According to DFT (r2SCAN), BiRhSe (space group P213) has a hydrostatic pressure coefficient of the energy gap of 12.3 meV/GPa, a calculated slope of E$_{g}$ versus the natural logarithm of volume of -1.38 eV, a calculated change in the smallest direct energy gap per unit volumetric strain of -0.76 eV and a bulk modulus of 112 GPa.
According to r2SCAN+rVV10, 237Np Mössbauer spectroscopy of K$_{4}$YNp$_{3}$Se$_{8}$ (space group R$\bar{3}$m) has a Np isomer shift δ (vs. NpAl$_{2}$) of 24 mm/s.
At the DFT (r2SCAN) level, Cs$_{2}$PtH$_{6}$ (space group Fm$\bar{3}$m) shows an electric field gradient V$_{zz}$ at Cs of 0.00 ×10²¹ V/m², an electric field gradient V$_{zz}$ at Pt of 0.00 ×10²¹ V/m², an electric field gradient V$_{zz}$ at H of 1.30 ×10²¹ V/m², a H quadrupolar asymmetry parameter η$_{Q}$ of 0.00, a magnitude of the H quadrupole coupling constant of 0.090 MHz and a frequency of the uppermost H NQR line of 0.067 MHz.
At the DFT (r2SCAN) level, HfPd$_{2}$Pt (space group I4/mmm) shows an average interband dielectric loss factor ε″ over the 800–2500 nm band of 19.